Computed values

[PBEsol+DMFT] hexagonal Ru2Ge (space group P6_3/mmc), in the Co2Ge lattice: largest lasting moment of a d shell in the paramagnet = 0.231 μB, largest instantaneous moment of a d shell = 1.494 μB, mass enhancement of the quasiparticles = 1.227
[PBEsol+DMFT] orthorhombic Fe5Sn2Si (space group Cmmm) (remark: not the ground state): largest lasting moment of a d shell in the paramagnet = 2.275 μB, largest instantaneous moment of a d shell = 2.553 μB, mass enhancement of the quasiparticles = 2.055
[PBEsol+DMFT] tetragonal MgCoGe (space group P4/nmm): largest lasting moment of a d shell in the paramagnet = 0.158 μB, largest instantaneous moment of a d shell = 1.369 μB, mass enhancement of the quasiparticles = 1.280
[PBEsol+DMFT] trigonal TiIrCuAl5 (space group P3m1), (0001) biaxial strain, ε = +2%: largest lasting moment of a d shell in the paramagnet = 0.318 μB, largest instantaneous moment of a d shell = 1.701 μB, mass enhancement of the quasiparticles = 1.147
[PBEsol+DMFT] monoclinic YScFe2CGe2 (space group Cm): largest lasting moment of a d shell in the paramagnet = 0.208 μB, largest instantaneous moment of a d shell = 1.732 μB, mass enhancement of the quasiparticles = 1.217
[PBEsol+DMFT] Ta3NbAl12 (space group Im-3m): largest lasting moment of a d shell in the paramagnet = 0.181 μB, largest instantaneous moment of a d shell = 1.722 μB, mass enhancement of the quasiparticles = 1.024
[PBEsol+DMFT] Y3Rh2PdIn3 (space group P-62m): largest lasting moment of a d shell in the paramagnet = 0.034 μB, largest instantaneous moment of a d shell = 1.167 μB, mass enhancement of the quasiparticles = 1.023
[PBEsol+DMFT] trigonal Cr2FeCo9N3 (space group P-3m1): largest lasting moment of a d shell in the paramagnet = 4.344 μB, largest instantaneous moment of a d shell = 4.436 μB